We ran r²SCAN+U+rVV10 shifted to the HSE06 gap on Fe2OsCl8 in P-1 and found that its refractive index at 589 nm for light polarized at 33° to a is 1.96, its refractive index at 589 nm for light polarized at 3° to b is 2.08 and its n at 589 nm along the indicatrix axis 44° from the crystallographic c axis is 2.24.